Simulation summary

Crystal & Symmetry & Functional & Result \\
\hline
Cl4K2Se & I4/mmm & r²SCAN+rVV10 & Se–Cl nearest-neighbor distance 2.46 angstrom; K–Cl nearest-neighbor distance 3.21 angstrom \\
MgMoPt2 & P4/mmm & r2SCAN meta-GGA & Mo–Pt nearest-neighbor distance 2.76 angstrom; Mg–Mg nearest-neighbor distance 2.80 angstrom \\
FrHPo & Amm2 & r²SCAN+rVV10 & H–H nearest-neighbor distance 0.75 angstrom; Po–Po nearest-neighbor distance 3.23 angstrom; Fr–H nearest-neighbor distance 3.28 angstrom \\
AuCaLaNi & Amm2 & r2SCAN meta-GGA & Ni–Au nearest-neighbor distance 2.73 angstrom; La–Ni nearest-neighbor distance 3.00 angstrom; Ca–Au nearest-neighbor distance 3.03 angstrom \\